First-principles data

compound  symmetry  case  method  γ_surf [J m-2]
CuPt-type In0.5Ga0.5As  -  (10-14)-oriented surface  r2SCAN  0.78
Sc4NiRh  I422  (111)-oriented surface  r2SCAN  1.50
beta-FeB  Pnma  (211) surface  r2SCAN  2.41
lithium lanthanum tungstate (LiLaW2O8)  P-1  (10-1)-oriented surface  r2SCAN  0.55